A neutral Li interstitial in MgZnO2 [Cmmm] (32-atom cell) was studied in PBE, where its maximum displacement of a host atom from its unrelaxed position equals 0.306 angstrom.